First-principles data

When PdAg<sub>5</sub>Sn<sub>2</sub> intermetallic (Pmm2) is calculated with LAK, the D(E) averaged from about 0.2 eV below to about 0.2 eV above E<sub>F</sub> is 0.283 states/eV per atom.

When ideal β-cristobalite silica is calculated with GW (G0W0 from PBE), the computed band gap is 8.48 eV. In the lab, SiO2 (α-quartz, P3121) shows a band gap of 8.9 eV.

We ran hybrid DFT (HSE06) on sulvanite-type copper tantalum selenide (P-43m) (-1.5% uniaxial strain along [111]) and found that its computed minimum direct band gap is 2.986 eV.

We ran PBE+U on Ca<sub>3</sub>Ti<sub>2</sub>VO<sub>9</sub> (calcium titanium vanadium oxide) (Cmcm) and found that its largest single-site spin moment (m<sub>max</sub>) is 0.970 Bohr magnetons.

When BaAl<sub>2</sub>HfO<sub>6</sub> (barium aluminum hafnium oxide) (P4/mmm) is calculated with SevenNet-l3i5 (machine-learned potential), the bulk modulus is 186 GPa.

We ran DFT (PBEsol) on potassium tetrafluoroaluminate (I-4m2) (on the lattice of KGaF4) and found that its computed band gap is 6.37 eV.

We ran DFT (r2SCAN) on HgZnSeTe (R3m) (+2% uniaxial strain along [11-20]) (remark: without LO-TO splitting) and found that its ω<sub>max</sub>(Γ) is 204 cm-1.

When a 2D slab of ZrSnS<sub>4</sub> (zirconium tin sulfide) (+0.5% biaxial strain in its plane) is calculated with HSE06@PBE, the computed minimum direct band gap is 1.746 eV.

We ran DFT (LDA) on Hf3ZrS8 (I-42m) and found that its computed band gap is 0.88 eV.

We ran DFT (LDA) on CdZnSeTe (Pmm2) (+2% biaxial strain in the (001) plane) and found that its V/N is 27.1 Å3/atom.

When BaSrHf2O6 (Pmm2) is calculated with MACE-MPA-0 (machine-learned potential), the heat of formation is -3.52 eV/atom.

We ran SevenNet-0 (machine-learned potential) on SiGe (Cm) (+2.25% shear strain between [001] and [010]) and found that its strain-induced change in total energy is 0.984 meV per atom and its τ<sub>shear</sub> is 0.642 GPa.

When 8H-zinc sulfide (+0.75% uniaxial strain along [0001]) is calculated with HSE06@PBE, the computed minimum direct band gap is 3.138 eV. Experiment gives unstrained ZnS (8H, P63mc) a band gap of 3.83 eV.

We ran HSEsol on TaVO5 (Pmm2) and found that its computed band gap is 2.18 eV.

We ran DFT (PBE) on Sc2InGaN4 (C2) and found that its heat of formation is -0.81 eV/atom.

When zirconium monogermanide (Fm-3m) is calculated with DFT (LDA), the bulk modulus is 127 GPa.